Simulation summary

We ran transition-state theory on RPBE//r²SCAN+rVV10 on the etch step H2O2(g) → H2O (near the surface, with no covalent bond to it) + O (on a further Si and a further Si), with the surface's Si-Si parted (the first reaction of H2O2 near the Si-Ge back bond of (*Ge)2(*GeH)SiH; Ge in place of three of the site's Si neighbours) on Si(100)(2×1)-H, one H atop each dimer atom (surface area of 1.18 nm² per cell) (remark: r2SCAN+rVV10 missed its lab check on barriers; another bond may react more easily) and found that its common logarithm of the reaction frequency per free site in s⁻¹ at 25 °C, gas supplied at 1 Torr is -14.2, its common logarithm of the reaction frequency per free site in s⁻¹ at 250 °C, gas supplied at 1 Torr is -7.1 and its common logarithm of the reaction frequency per free site in s⁻¹ at 600 °C, gas supplied at 1 Torr is -3.2. When the gas-phase reaction Si(CH3)3(N(CH3)2) + Si(OH)(NH2)3 → Si(CH3)3(OSi(NH2)3) + HN(CH3)2 (second reactant: a molecular model of a silanol on nitride; surface modeled: silicon nitride) is calculated with ωB97X-D3(BJ), the interatomic distance R(Si-O) of the newly created bond in the first product is 1.65 angstrom, the Mayer bond order of the new Si-O bond in the first product is 1.10, the Hirshfeld charge of the reaction-site Si atom in the first product is 0.45 e, the H–N internuclear separation for the new bond in the second-listed product is 1.01 angstrom and the Mayer bond index for the H-N bond formed in the second product is 0.98. When one Xe atom in organosilicate glass (SiCOH) with two methyl groups to three Si (modelled as Si27C18O45H54) (at one cell's bottleneck, centred 1.74 Å from the nearest atom of the undisturbed glass, closest contact Xe to H 2.88 Å) is calculated with r²SCAN on r²SCAN+rVV10 geometries (remark: not checked against measurements; the glass is a bond-switching model; the top is approximate, as no saddle converged), the permeation barrier (highest point on the lowest-barrier path through the glass, relative to the free gas) is 0.48 eV and the diffusion barrier (highest point on the lowest-barrier path through the glass, relative to the lowest-energy site) is 0.55 eV. We ran LAK on Mo3Al8 in C2/m (r2SCAN-optimized geometry with lattice parameters b < a < c) (remark: its Fermi surface is small, so slight doping could change this greatly; it has a gap, or nearly one, in some functional, so may be no metal) and found that its ρλ (constant λ, from direction-averaged σ) is 492 ×10⁻¹⁶ Ω m². We ran ωB97X-D3(BJ) on gaseous GaCl2(NSi2H6)⁺ (doublet, cation of: dichloro(disilylamido)gallium) and found that its charge on the Ga atom from Hirshfeld population analysis (HPA) is 0.64 e, its q_Hirshfeld per Cl atom is -0.08 e, its Hirshfeld charge on the disilylamido ligand is 0.52 e, its Hirshfeld atomic spin population of gallium is 0.03, its per-atom Cl Hirshfeld spin population is 0.01 and its Hirshfeld spin population on the disilylamido ligand is 0.96. When Sr2N in R-3m (r2SCAN-relaxed structure) is calculated with HSE06 + Boltzmann transport with a constant mean free path (remark: the same calculation in r2SCAN missed its lab check; without dispersion, so weakly bound layers or chains may lie too far apart; so anisotropic that a polycrystal's value can lie far from the mean), the initial slope dρ_H/dB of the ordinary Hall resistivity for B ∥ a at 295 K (negative if electron-like) is -3.13 ×10⁻¹⁰ m³/C, the ordinary weak-field Hall coefficient at 295 K with the field along the c axis (negative for electron-like carriers) is -5.47 ×10⁻¹⁰ m³/C and the orientationally averaged weak-field ordinary Hall coefficient at 295 K is -3.91 ×10⁻¹⁰ m³/C. When the O PKA in HfO2 (monoclinic baddeleyite structure, axes a < b < c, β = 99°, bonded to 3 Hf, 192-atom cell at 0 K, kicked about 3° off the line of one of its bonds, away from that neighbour, 33° from pointing at a bonded neighbour, 112° from the c axis, on a line that passes 1.0 Å from the O atom 2.3 Å ahead, one trajectory after a recoil of 29.7 eV) is calculated with RPBE on r²SCAN geometries (remark: not checked against measurements), the excess potential energy ΔE_pot over the pristine lattice at the trajectory's highest-energy snapshot is 20.69 eV. When an O atom (bonded to 2 Ga and 1 Zn; 3.13 Å from the defect) at an O vacancy (charge +2; the missing O was bonded to 1 In, 1 Ga and 1 Zn; nearest metals In at 2.3 Å, Zn at 2.4 Å, Ga at 2.7 Å, Zn at 2.9 Å and Zn at 3.5 Å) in amorphous InGaZnO4 of low density (4.75 g/cm³) is calculated with HSE06 on r²SCAN geometries (remark: such values missed their lab check; a learned potential made the glass; includes a lasting rearrangement of the glass), the ¹⁷O quadrupole coupling constant (C_Q) is 4.20 MHz. We ran PW6B95-D3(BJ)//ωB97X-D3(BJ) on the gas-phase oxidative addition Rh(C2H4)2(acac) + H2O → RhH(C2H4)2(acac)(OH) (acac: acetylacetonate) (remark: the same calculation in ωB97M-V missed its lab check on transition metals' reaction enthalpies) and found that its ΔHr(T = 298 K) is 111.0 kJ/mol. We ran PBEsol on rescaled r²SCAN geometries on a free-standing 1.84 nm thick (110) film of CuAl2 in I4/mcm (17 atomic layers, both faces Al-terminated and cut 1.35 Å above the next Al layer, with 4.9 H atoms/nm² adsorbed in an ordered layer on the top face) (remark: this method missed its lab check on elements' work functions) and found that its WF (avg. of top and bottom faces) is 4.34 eV. We ran r²SCAN+rVV10 on Fe_5 on single-layer WSe2 (most favorable stacked or standing-up configuration) and found that its shortest intracluster Fe–Fe distance is 2.31 angstrom, its shortest bond length to surface Se is 2.43 angstrom, its Q_Bader of the cluster is 0.77 e, its cluster-projected net spin moment, Hirshfeld scheme is 15.8 μB and its binding energy of the cluster to the surface, relative to the free cluster in the same frozen geometry (positive if bound) is 2.09 eV. We ran DFT-PBEsol on MnP-type NiSi(010) with 7 N/nm² at its interface with another MnP-type NiSi(010) (bottom-up layer sequence, 0° between close-packed rows) (remark: the same calculation in r2SCAN missed its lab check; an idealized interface) and found that its W_sep (weakest cleavage plane) is 2.47 J m⁻². We ran r²SCAN+rVV10 on Y (single atom) / free-standing pristine 1L 1H-WS2 (transition-state structure for through-plane migration across the sheet) and found that its out-of-plane distance from the center plane of the sheet is 0.00 angstrom, its net Bader charge of Y is 1.52 e, its m_Hirshfeld(Y) is 0.14 μB, its total magnetic moment is 1 μB, its shortest Y–W interatomic distance is 2.46 angstrom and its shortest Y–S interatomic distance is 2.47 angstrom. When dissociative electron capture by gaseous PtOF2 to give PtF2 + O⁻ is calculated with B2GP-PLYP-D3(BJ)//ωB97X-D3(BJ) (remark: not checked against measurements), the 0 K thermochemical limit for the reaction is 1.08 eV. When a shorted capacitor of tetragonal (P4mm) PbZr0.5Ti0.5O3 (001) between RuO2-ended SrRuO3(001) electrodes (17 cation planes thick, ending in PbO, ordered alloy, cubic perovskite SrRuO3 strained to fit the film, abrupt single-domain model) is calculated with RPBE on r²SCAN+rVV10 geometries (remark: not checked against measurements; sensitive to spin), the internal electric field along the film normal (positive along the polarization) is -3.2 MV/cm. When the reaction Ru(EtCp)2 → Ru(EtCp)* + EtCp* (Ru(EtCp)2 = bis(ethylcyclopentadienyl)ruthenium) at a full inhibitor layer of butanethiol (bound by BuSH → C4H9S* + ½ H2; 5.9 per nm²), less one molecule per cell, on bare Mo(110) (1.54 nm² cell) is calculated with optB88-vdW//r²SCAN+rVV10 (remark: not checked against measurements; from a constrained structure, not a true saddle; the inhibitors move aside, over an unknown barrier; the top may be a constrained point on the way into the layer), the saddle-point energy relative to the isolated reactants is 2.65 eV and the TS energy on the inhibited surface relative to that on the uninhibited surface, each at its best site is 4.83 eV. When GaAs in F-43m ([221] tensile deformation with full transverse and shear relaxation) is calculated with DFT-PBEsol (remark: the same calculation in r2SCAN missed its lab check), the ideal tensile strength (ITS, first local maximum in true stress) is 12.7 GPa. When an O dangling bond (backed by one Si) near the interface of SiO2 on Si0.75Ge0.25(001) strained to Si (5.3 Å into the amorphous SiO2 from interface 1, total charge 0, reaction: O-H + H′2 → O-H′ + HH′) is calculated with HISS + transition-state theory with a kT/h prefactor (remark: one path at one site in one model; the reactants have a lower arrangement; the same calculation in HSE06 missed its lab check), the log10 kf (kf in s⁻¹, ZPE-corrected) at 125 °C is -24.5 and the log10 kf (kf in s⁻¹, ZPE-corrected) at 400 °C is -9.0. We ran harmonic transition-state theory on r²SCAN+rVV10//rev-vdW-DF2 on the dissociation of adsorbed AlH(N(CH3)3) into adsorbed AlH and adsorbed N(CH3)3 on Pt(111) (remark: the same calculation in rev-vdW-DF2 missed its lab check on barriers; a pose with a barely broken bond is lower) and found that its log10 k_fwd (s⁻¹) at 200 °C is 5.1, its log10 k_fwd (s⁻¹) at 300 °C is 6.5 and its log10 k_fwd (s⁻¹) at 400 °C is 7.5. We ran HISS on near-interfacial interstitial H in a stack of nitrided SiO2 on the polar faces of 4H-SiC (1.9 Å into the amorphous SiO2 from interface 1, the Si face, (0001), of 4H-SiC against nitrided SiO2, bonded to 1 N at charge +1, bonded to 1 Si at charge -1, Fermi level at the VBM of 4H-SiC, against H2 molecules) (remark: one site in one model; not checked against measurements) and found that its ΔHf (q = +1) is -1.87 eV, its ΔHf (q = 0) is 2.40 eV and its ΔHf (q = -1) is 3.41 eV. We ran DFT-HSE06 on a near-interface Ge vacancy in a pseudomorphic Si0.75Ge0.25/Si(001) heterostructure (3.4 Å into the Si0.75Ge0.25 from interface 1, at a site bonded to 2 Ge + 2 Si, Fermi level at the VBM of Si0.75Ge0.25, against Ge) (remark: one site in one model; includes a wider rearrangement of the stack; not checked against measurements) and found that its ΔHf (q = 0) is 3.41 eV, its ΔHf (q = -1) is 3.91 eV and its ΔHf (q = -2) is 4.57 eV. We ran harmonic transition-state theory on rev-vdW-DF2 on bond cleavage in CH3C(CH2)CH3* yielding CH3C(CH2)CH2* and H* on the Mo/N-terminated (001) facet of β-phase Mo2N (remark: this method missed its lab check on barriers) and found that its log10 k_fwd (s⁻¹) at 200 °C is 9.5, its log10 k_fwd (s⁻¹) at 300 °C is 10.1, its log10 k_fwd (s⁻¹) at 400 °C is 10.5, its common logarithm of the rate constant of the back reaction in s⁻¹ per site, at 300 °C and unit coverages is 5.5 and its log10 of the reactive sticking probability at 300 °C is 0.0. We ran r²SCAN+rVV10//rev-vdW-DF2 on the surface reaction CHCHCCH(ads) + O(ads) → CHCCHC(ads) + OH(ads) on Ir(211) (remark: the same calculation in rev-vdW-DF2 missed its lab check) and found that its activation energy relative to the separately adsorbed reactants is 1.46 eV. We ran DFT-r2SCAN on an O atom (bonded to 2 Ga and 1 Zn; 3.32 Å from the defect) (the lower in shift of 2 such) at an O vacancy holding one H (charge -1; as H on metal; the missing O was bonded to 3 Ga; nearest metals Ga at 1.3 Å, Ga at 2.0 Å, Ga at 2.4 Å, Ga at 3.0 Å and Ga at 3.5 Å) in Ga-Zn-O in the amorphous phase (Ga:Zn at. ratio 5:1) (remark: not checked against measurements; a learned potential made the glass; metals trap two of the electrons, and in HSE06 such forms are almost never as stable as charge +1; without the cell's charged background, about 0.2 eV higher per unit of positive charge; with the core hole its sign may differ) and found that its initial-state contribution to the O 1s binding energy shift from the average over O atoms in the defect-free film is -0.60 eV and its O 1s binding energy shift without final-state effects, relative to the same atom in the absence of the defect is -0.40 eV.